Calculated properties

When thermal atomic layer deposition of copper on Cu(111) from Cu(hfac)(cod) and H2O2, dosed in that order (doses: 10 Pa for 2 s then 100 Pa for 10 s, with 5 s purges, cod: 1,5-cyclooctadiene, hfac: hexafluoroacetylacetonate) is calculated with a mean-field microkinetic model on optB88-vdW//rev-vdW-DF2 (worse than guessing on published processes) (remark: this model missed its lab check; the precursor already loosens a ligand as it lands; the model has no sink for the precursor's carbon, so any that stays limits growth; saturation is unsure, as dense layers rebuild the surface; no growth of Cu, with solid C favoured; that may be false, as this functional puts deposition too far uphill), the net Cu GPC at 100 °C is 0.00 atoms/nm².